Computed values

With r²SCAN, we obtain for V12Co8ZnSi3 in R-3m an average energy of a set of vacancies of 2.27 eV.
Calculations on Co4Ni5Al in #65 with r²SCAN yield an average energy of a set of vacancies of 1.54 eV.
Calculations on Y2BeSi in #38 with r²SCAN yield an average energy of a set of vacancies of 2.26 eV.
With r2SCAN+rVV10, we obtain for Y5ZnSb3 in #193 an average energy of a set of vacancies of 0.98 eV.
Calculations on Rh3Zn4 in R-3 with r²SCAN yield an average energy of a set of vacancies of 0.77 eV.
Calculations on MgRuSi in #129 with r²SCAN yield an average energy of a set of vacancies of 2.23 eV.
With r²SCAN, we obtain for Ti4Ge3Si in #11 an average energy of a set of vacancies of 1.68 eV.
With r²SCAN, we obtain for ScRu2Al in Fm-3m an average energy of a set of vacancies of 1.06 eV.
With r²SCAN, we obtain for MgCoSi in #129 an average energy of a set of vacancies of 1.62 eV.
Calculations on SrCaLaCu2ZnSi3 in Ama2 with r²SCAN yield an average energy of a set of vacancies of 2.01 eV.
With r²SCAN, we obtain for LuRu2Si2 in I4/mmm an average energy of a set of vacancies of 2.96 eV.
Calculations on TaV3Ru6 in #11 with r²SCAN yield an average energy of a set of vacancies of 1.89 eV.
Calculations on HfZrNi2 in Pmc21 with r²SCAN yield an average energy of a set of vacancies of 2.17 eV.
Calculations on BaCu2Si in #194 with r²SCAN yield an average energy of a set of vacancies of 0.87 eV.
Calculations on Zr4Fe7Si in #58 with r²SCAN yield an average energy of a set of vacancies of 2.80 eV.
Calculations on Y2HfTa2Ge4 in P21/c with r²SCAN yield an average energy of a set of vacancies of 2.41 eV.
With r²SCAN, we obtain for WMnIr2 in #51 an average energy of a set of vacancies of 2.27 eV.
Calculations on YZrBe2Si2 in #164 with r²SCAN yield an average energy of a set of vacancies of 2.71 eV.
Calculations on Nb16Co16GaGe15 in #111 with PBEsol yield an average energy of a set of vacancies of 2.83 eV.
Calculations on Ti5ZnSb3 in #193 with r2SCAN+rVV10 yield an average energy of a set of vacancies of 1.24 eV.
Calculations on Nb2CuZn2Al in #12 with PBEsol yield an average energy of a set of vacancies of 2.34 eV.
With r²SCAN, we obtain for W5Si3 in I4/mcm an average energy of a set of vacancies of 0.73 eV.
With r²SCAN, we obtain for YAgSn in F-43m an average energy of a set of vacancies of 1.77 eV.
Calculations on Y2Sc3Si4 in #62 with LDA yield an average energy of a set of vacancies of 2.01 eV.
Calculations on ZrVGe in #129 with r²SCAN yield an average energy of a set of vacancies of 2.92 eV.
With PBEsol, we obtain for TiTa3Si2 in #65 an average energy of a set of vacancies of 2.83 eV.
Calculations on Au2In3 in #194 with r²SCAN yield an average energy of a set of vacancies of 0.89 eV.
With r2SCAN+rVV10, we obtain for Sc2Ni3ZnSb3 in Imm2 an average energy of a set of vacancies of 1.85 eV.
With r²SCAN, we obtain for PaNi5 in #216 an average energy of a set of vacancies of 1.38 eV.
Calculations on CaMgSi in Pnma with PBEsol yield an average energy of a set of vacancies of 1.82 eV.
Calculations on Lu2Hf2WSi4 in Pnma with r²SCAN yield an average energy of a set of vacancies of 2.35 eV.
With r²SCAN, we obtain for YMn2Si2 in #139 an average energy of a set of vacancies of 2.43 eV.